DFT results

[r²SCAN+rVV10] Zn_4 cluster supported on a MoTe2 monolayer, unreacted with the surface (remark: this method missed its lab check): energy of the heaped or upright form relative to the flat-lying form = -0.03 eV
[LAK on r²SCAN geometries] a-InZnO (In:Zn = 1:2), O atom (bonded to 1 In and 3 Zn; 2.73 Å from the defect) at an O vacancy holding one H (charge +1; as H on metal; the missing O was bonded to 1 In and 3 Zn; nearest metals Zn at 1.7 Å, Zn at 2.0 Å, Zn at 2.3 Å, In at 2.8 Å and In at 3.1 Å) (remark: such values missed their lab check; a learned potential made the glass; includes a lasting rearrangement of the glass; the sign means little, as η is near 1): ¹⁷O quadrupole coupling constant (C_Q) = -2.34 MHz
[transition-state theory with Eckart tunneling on ωB97M-V//ωB97X-D3(BJ)] protonolysis reaction MoI4 + HN(CH3)2 → Mo(N(CH3)2)I3 + HI in the gas phase (remark: this method missed its lab check on rates): log10 P_rxn (per collision, T = 100 °C, high-pressure limit) = -8.7, log10 P_rxn (per collision, T = 200 °C, high-pressure limit) = -7.8, log10 P_rxn (per collision, T = 300 °C, high-pressure limit) = -7.2, log10 P_rxn (per collision, T = 400 °C, high-pressure limit) = -6.8
[r²SCAN+rVV10] MgF2 (110), reaction Mg(dmae)2* → Mg vacancy + Mg(dmae)2(g) (dmae = 2-dimethylaminoethoxide) at a top Mg atom (originally bonded to 5 F), 1.58 nm² cell (remark: not checked against measurements; a state may be metastable): etch product desorption energy = 6.42 eV
[r²SCAN on r²SCAN+rVV10 geometries] 2H-MoTe2 (space group P63/mmc) with C replacing 2.08% of the Te atoms (5.4×10²⁰ cm⁻³), bulk layered crystal, periodic array of neutral dopants, at the undoped r2SCAN+rVV10 lattice, no spin-orbit coupling (remark: not checked against measurements): change in VBM energy due to doping, with the host atom cores as reference = -0.089 eV, band-unfolding weight of the VBM state = 84 %, projection of the VBM state onto C = 1.5 %, ΔE_CBM (doped minus undoped, host cores aligned) = 0.006 eV, CBM spectral weight = 92 %, C contribution to the conduction band minimum = 1.8 %
[RPBE//rev-vdW-DF2] the reaction CH3CH2I* → CH2CH2I* + H* on Ru(0001) precovered with 2.0 CH2CHCHCH2 per nm², 1.02 nm² cell (remark: the saddle is mainly another motion than the bond's breaking; further bonds break past the saddle; the top lies below the separated reactants or products): forward barrier E_a,fwd, referenced to the adsorbed reactant = 0.16 eV
[PBEsol] a-SiO2 with 4.1 surface OH sites per nm², band of the antisymmetric C-H stretch of CH3 bonded to C (4 modes per cell) at the reacting site before the step O-H* + (O)2Hf(NEtMe)2* → (O)3Hf(NEtMe)* + HNEtMe (earlier: Hf(NEtMe)4 binds at O-H and loses NEtMe as HNEtMe, then the grafted group loses NEtMe as HNEtMe to another O-H), 1.5 nm² cell (remark: such values missed their lab check in r2SCAN+rVV10; one small patch, and a learned potential made the glass): intensity-weighted mean harmonic frequency = 3029 cm-1
[harmonic transition-state theory on rev-vdW-DF2] the reaction Hf(CH3)2(Cp)* → Hf(CH3)2* + (Cp)* on Hf/N-terminated HfN(100) (remark: this method missed its lab check on barriers; a much lower path may exist; no saddle, and the path may rise further): log10 of the forward rate coefficient in s⁻¹ at 200 °C = -7.9, log10 of the forward rate coefficient in s⁻¹ at 300 °C = -4.2, log10 of the forward rate coefficient in s⁻¹ at 400 °C = -1.5, log10 of the reverse rate coefficient in s⁻¹ per surface site at 300 °C, for unit coverages of the reacting species = -0.6
[PBEsol] isolated W adatom on strained Rh(111) (in-plane ε_xx = ε_yy = −3%) (remark: the same calculation in r2SCAN+rVV10 missed its lab check on metal adatoms): energy change on adsorbing an isolated atom on the surface (negative if bound) = -6.901 eV
[r²SCAN on HSE06 geometries] w-AlN, defect pair of zirconium on the aluminum site and hafnium on the aluminum site, charge 0, spin 1, about Cs symmetry, nucleus: Zr with 5 N at 2.09 to 2.79 Å, part of the defect and with the most spin (remark: hardly checked against measurements for such a metal; the ground state is unsure; the orbital term is left out, and may be large; the isotropic part lacks core polarization; in a test radical the isotropic part was over 25% off the all-electron value): b(⁹¹Zr) (axial hf coupling, A∥ = a + 2b) = -7.64 MHz
[r²SCAN with HSE06 band edges] HfZrO4 (P21), interstitial Ar, an ordered alloy (remark: the carriers may be the host's own; a lower state may be missing; a further charge may be stable): minimum stable charge state = 0.00 e
[r2SCAN] a-GaZnO (Ga:Zn = 2:1), O atom (bonded to 2 Ga and 1 Zn; 3.57 Å from the defect) at interstitial H (charge +1; as a hydroxyl; nearest metals Zn at 2.4 Å, Zn at 2.5 Å, Ga at 2.6 Å, Zn at 2.7 Å and Ga at 3.0 Å) (remark: such values missed their lab check; a learned potential made the glass; includes a lasting rearrangement of the glass; the sign means little, as η is near 1): ¹⁷O quadrupole coupling constant (C_Q) = -5.22 MHz, EFG asymmetry parameter η = 0.92
[PBE0-D3(BJ)//ωB97X-D3(BJ)] Al(N(CH3)2)3·N2H4 reactant complex preceding gas-phase protolysis to Al(N(CH3)2)2(NH2NH) + HN(CH3)2, singlet (remark: not checked against measurements): enthalpy relative to the separated reactants at 298 K = -98.1 kJ mol⁻¹
[LAK on r²SCAN geometries] Ge (Fd-3m) doped with 0.781 at.% substitutional Zn (3.4×10²⁰ cm⁻³), periodic array of neutral dopants, at the undoped r2SCAN lattice, no spin-orbit coupling, conduction band edge taken at L (remark: the same calculation in HSE06 missed its lab check): absorption-edge blueshift of the pristine host in the rigid-band approximation (RBA) at equivalent hole doping = 0.589 eV, optical effective mass m*_opt (undoped host, rigid bands, same hole concentration) = 0.296 mₑ, unscreened plasma energy E_p for an equal density of holes in the frozen band structure of the undoped crystal = 1.78 eV
[HSE06] 4H-SiC, tantalum on the silicon site, 4H polytype, charge -1, spin 1, on the quasi-cubic site of Si, about C3v symmetry, nucleus: Ta with 5 C at 2.07 to 2.77 Å, part of the defect and with the most spin: ∫(ρ↑ − ρ↓) dV over the atom's Voronoi cell = 1.061 electrons, s-orbital spin population in the atom's PAW sphere = 0.180 electrons, site-projected net spin of p character (PAW sphere) = -0.002 electrons, atomic d spin population ρ_d (PAW sphere) = 0.954 electrons, f-projected spin magnetization within the atom's PAW sphere = 0.001 electrons
[HSE06] β-Si3N4, defect pair of oxygen on the nitrogen site and hafnium on the silicon site, charge 0, spin 1/2, on the N site with 3 Si at a mean 1.73 Å, about Cs symmetry, nucleus: Si with 4 N at 1.68 to 1.76 Å, 2.95 Å from the atom with the most spin, mean of 2 alike (remark: this charge is never the stable one): ∫(ρ↑ − ρ↓) dV over the atom's Voronoi cell = 0.071 electrons, s-orbital spin population in the atom's PAW sphere = 0.001 electrons, site-projected net spin of p character (PAW sphere) = 0.008 electrons, atomic d spin population ρ_d (PAW sphere) = 0.014 electrons
[r²SCAN on HSE06 geometries] diamond cubic Si, defect pair of interstitial sodium and a platinum substitutional, charge 0, spin 1/2, about C1 symmetry, nucleus: Si with 4 Si at 2.35 to 2.36 Å, 5.93 Å from the atom with the most spin (remark: the ground state is unsure; the isotropic part lacks core polarization): isotropic ²⁹Si hyperfine parameter A_iso = -25.2 MHz, anisotropic part b of the silicon-29 hyperfine interaction (where A∥ = a + 2b) = -3.86 MHz
[DD-RSH-CAM] A-La2O3, iron on the lanthanum site (remark: less sure for a partly filled d or f shell; r2SCAN misplaces the host's 4f levels; the host's gap may be too wide; this method missed its lab check): transition level ε(1-/2-) measured from the VBM = 5.53 eV, transition level ε(1-/2-) measured down from the CBM = 0.70 eV, transition level ε(2-/3-) measured from the VBM = 5.78 eV, transition level ε(2-/3-) measured down from the CBM = 0.45 eV
[LAK on r²SCAN geometries] reduced-density amorphous InGaZnO4 (ρ = 4.75 g cm⁻³), metal with a share of the trapped electrons at an O vacancy holding one H (charge -1; with two electrons trapped on metals) (remark: such values missed their lab check, which had only other elements; a learned potential made the glass; most sites may ionize in a larger cell; some sites aren't minima in HSE06; some sites include a lasting rearrangement of the glass; most sites are probably less stable than at charge +1): 30-site mean of the magnitude of C_Q = eQV_zz/h for In-115 where the atom in question is In = 280 MHz, unsigned quadrupolar coupling C_Q of the ¹¹⁵In nucleus, lowest value among 30 sites where the species is In = 110 MHz, maximum magnitude of the ¹¹⁵In quadrupolar coupling constant C_Q over 30 In sites = 437 MHz, 1σ variation over 30 In sites in the unsigned ¹¹⁵In NMR quadrupolar coupling C_Q = 91 MHz, 10-site mean of the magnitude of C_Q = eQV_zz/h for In-115 bound to 3 O = 321 MHz
[RPBE on r²SCAN+rVV10 geometries] shorted metal-ferroelectric-metal structure of Pca2_1 Hf0.5Zr0.5O2(001) with Mo(110) as top and bottom electrodes, 8 cation planes thick, ordered alloy, bcc Mo strained to fit the film, abrupt single-domain model, polarization counted from cubic fluorite, with Nb in place of the metal of the electrode's first plane at its top interface, polarized away from the top interface (remark: not checked against measurements): change in the top-interface n-type Schottky barrier height relative to the unmodified interface = -0.49 eV
[r2SCAN] Si0.5Ge0.5(100)-(2×1), with one H on each dimer atom, recoil ejection of SiH from the surface, kick 50° from the outward normal at a random open azimuth to the group SiH as a whole, which has 3 Si-Ge bonds to the surface and whose Si lies 1.47 Å below the highest atom, 1.22 nm² cell at 0 K (remark: not checked against measurements): unrelaxed removal energy of neutral SiH (all atoms fixed) = 6.52 eV
[HSE06 (relaxed in HSE06) + transition-state theory with r²SCAN prefactors] interstitial Cl in amorphous Ga-Zn oxide (Ga:Zn = 5:1), mean over sites (remark: a learned potential made the glass; not checked against measurements; a lower hop is often missed; one hop doesn't show how mobile it is): log10 of the Cl hopping rate in s⁻¹ over the lowest barrier, charge state -1, at 100 °C = -3.3, log10 of the Cl hopping rate in s⁻¹ over the lowest barrier, charge state -1, at 250 °C = 1.5, log10 of the Cl hopping rate in s⁻¹ over the lowest barrier, charge state -1, at 400 °C = 4.1
[ωB97X-D3(BJ)] intermediate of the gas-phase ligand exchange Rh(acac)(cod) + SiH2Cl2 → RhH(cod) + SiHCl2OC(CH3)(CHC(CH3)(O)), singlet, whose only reacting bonds are the old Rh-O and the new Rh-H, off the path; acac: acetylacetonate, cod: 1,5-cyclooctadiene: d(Rh–O) for the bond broken by the reaction = 2.04 angstrom, Mayer bond order (MBO) of the Rh–O bond cleaved during the reaction = 0.78, d(Si–H) for the bond broken by the reaction = 2.45 angstrom, Mayer bond order (MBO) of the Si–H bond cleaved during the reaction = 0.09, r(Rh–H) for the bond made in the reaction = 1.54 angstrom, Mayer bond order of the new Rh–H bond made by the reaction = 0.81
[r²SCAN with HSE06 band edges] rhombohedral BaTiO3, interstitial lithium (remark: a lower state may be missing; a further charge may be stable): maximum stable charge state = 1 e, minimum stable charge state = 0.00 e